the dissociation of adsorbed HF into adsorbed F and H on Mo(110) with 10.7 preadsorbed O atoms per nm² (lateral cell area: 1.12 nm²) was studied in r2SCAN+rVV10//rev-vdW-DF2 (remark: the same calculation in rev-vdW-DF2 missed its lab check on clean surfaces' barriers; the layer rearranges into a lower form than its reference; the layer has a lower arrangement that the search missed), where its Ea of the reverse step, with the products adsorbed apart as the reference equals 2.12 eV.
Within optB88-vdW//rev-vdW-DF2, the surface reaction Si2H6_ads → SiH3SiH2_ads + H_ads on Rh(111) with 4.0 × 10¹⁴ cm⁻² of preadsorbed Cl (lateral cell area: 1.01 nm²) (remark: the same calculation in rev-vdW-DF2 missed its lab check on clean surfaces' barriers; a bond is so stretched that an adsorbate may be little more than its pieces; an adsorbed state may be short-lived; the saddle is mainly another motion than the bond's breaking) is found to have an Ea of the reverse step, with the products adsorbed apart as the reference of 2.77 eV.
Within RPBE//rev-vdW-DF2, the reaction O2* → 2 O* on Ru(0001) precovered with 1.9 (Cp) per nm² (1.59 nm² cell) (remark: the saddle is mainly another motion than the bond's breaking) is found to have an Ea of the reverse step, with the products adsorbed apart as the reference of 3.47 eV.
Within RPBE//rev-vdW-DF2, the reaction CH3OH* → CH3* + OH* on Ir(111) precovered with 1.9 (EtCp) per nm² (lateral cell area: 1.61 nm²) is found to have an Ea of the reverse step, with the products adsorbed apart as the reference of 2.49 eV and a transition-state energy relative to the gas-phase reactant of 2.51 eV.